Computed values

## W 3-atom cluster supported on TiN(111) with a complete NH layer occupying the next layer of N sites
r2SCAN+rVV10 results
remark: an idealized termination; this method missed its lab check; reactions weren't searched for, so a lower one may exist
energy of the surface-bond-breaking configuration relative to the lowest-energy intact configuration: -1.83 eV

## cluster of 3 Sb atoms on Si(111) terminated by a single H on each top Si atom
r2SCAN+rVV10 results
remark: this method missed its lab check; reactions weren't searched for, so a lower one may exist
energy of the surface-bond-breaking configuration relative to the lowest-energy intact configuration: -0.86 eV

## Mo_3 on α-cristobalite SiO2(101) with 4.9 Cl/nm²
r2SCAN+rVV10 results
remark: this method missed its lab check; reactions weren't searched for, so a lower one may exist
energy of the surface-bond-breaking configuration relative to the lowest-energy intact configuration: -4.13 eV